Calculated properties

compound; space group; theory; bulk modulus [GPa]; experiment
syngenite (K2Ca(SO4)2·H2O); -; r2SCAN+rVV10; 43; -
SnCaCl6; R-3, No. 148; r²SCAN; 22; -
W4V3Mn8MgO24; R3, No. 146; r2SCAN+U; 181; -
Bi4CaSr3Fr4; P4/nmm, No. 129; r2SCAN+rVV10; 16; -
Mo3C2; P-3m1; r²SCAN; 302; -
scandium orthoarsenate; P2/c, No. 13; r²SCAN; 194; -
W7Mg3N12; P-31m, No. 162; GGA-PBEsol; 277; -
AlBe2LiO4; P3m1, No. 156; r²SCAN; 183; -
Mn8Nb3Zr; P-4m2, No. 115; r²SCAN; 98; -
ScNbB2O6; R-3, No. 148; r²SCAN; 182; -
Ga2IrMn; I4/mmm, No. 139; GGA-PBEsol; 176; -
Pd2FeTe2; P2_1/m, No. 11; r²SCAN; 72; -
Zr3SiC2; P63/mmc; r²SCAN; 176; -
CrMn3O6; Ia-3, No. 206; r²SCAN; 195; -
Be3Pd4Li; Im-3m, No. 229; r²SCAN; 165; -
η-Ni2Nb4C; -; r²SCAN; 220; -
copper aluminium disulphide; P-42m, No. 111; r²SCAN; 36; CuAlS2 (chalcopyrite, I-42d): bulk modulus = 94 GPa
GaZnNi3MnBaGeAs; P4/nmm, No. 129; r²SCAN; 75; -
MnAl2; C2/c; r²SCAN; 96; -
AlNiMn6Hf2Sc2; P-3m1, No. 164; r²SCAN; 90; -
Pt8ReO32PS6; P-4, No. 81; r²SCAN; 33; -
PtNiSi2; P2_1/m, No. 11; r²SCAN; 188; -
antiperovskite AlLa3N; -; r²SCAN; 69; -
SnMgNd2O6; P2_1/c, No. 14; r²SCAN; 157; -
RuTiO4; I4_1md, No. 109; r²SCAN; 248; -
CrWZr2B2N2; Amm2, No. 38; r²SCAN; 274; -
TiSc3O2N2; P4/mmm, No. 123; r²SCAN; 211; -
sodium indate; R-3m, No. 166; r²SCAN; 105; -
LiAgFe2Te4; I-4; r2SCAN+rVV10; 38; -
chalcopyrite cadmium germanium diarsenide; -; r2SCAN+rVV10; 64; bulk modulus = 70 GPa
L21 AlTiCu2; -; r²SCAN; 150; -
Tc2SrK2O5F2; P2_1/m, No. 11; r²SCAN; 57; -